Calculated properties

crystal  space group  case  functional  remark  density of states within about 0.4 eV of the Fermi energy [states/eV per atom]
Ga4 Ni3 Ru1 Y2  P-4m2  neutral Ni vacancy defect (Vac_Ni) (4-fold site), supercell size: 30 atoms  optB88-vdW  -  0.644
Ga1 In1 Sn2  P4/mmm  Tl substituting for In (Tl_In), 1/8 substitution  LDA  doubtful: the cells may differ in a second way, such as a distortion that only some of them made, so their differences needn't come from the stated change  0.482